DFT results

Compound  Symmetry  Case  Functional  Theoretical electronic band gap [eV]
tetragonal intermetallic Ti$_4$MoAl  P4/mmm  on the lattice of V4MoAl  HSE06 hybrid DFT  0.0
tetragonal intermetallic Mg$_2$YPd$_3$  P4/mmm  -  HSE06 hybrid DFT  0.0
Hf2SnSSe5  P3m1  +0.8% uniaxial strain along [11-20]  HSE06+D3(BJ)  1.0
monoclinic lanthanum yttrium palladium oxide LaY$_3$Pd$_4$O$_{10}$  Pm  -  PBE0  3.7